DFT results

- near-interfacial V_O center in the Al2O3 (amorphous)/β-Ga2O3(-201) stack, site in the amorphous Al2O3 film, 3.4 Å off interface 1, CN = 3 (Al): TASK (remark: one site in one model; a metastable level in HSE06; the same calculation in HSE06 missed its lab check) (+1/0) trap energy level above the β-Ga2O3 valence band (ET − EV) 3.30 eV
- H_i near a-SiO2 on β-Ga2O3(010), depth of 0.6 Å in amorphous SiO2 from interface 2, 1 O neighbor(s) in charge state +1, 1 Ga neighbor(s) in charge state -1: DFT-HSE06 (remark: one site in one model; a metastable level; this method missed its lab check) (0/-1) trap energy level above the β-Ga2O3 valence band (ET − EV) 1.75 eV, transition level below conduction band of β-Ga2O3 (0/-1) 2.44 eV, (0/-1) charge transition level above the VBM of amorphous SiO2 1.51 eV, separation between the amorphous SiO2 conduction-band edge and the 0/-1 trap level, EC − Et 5.97 eV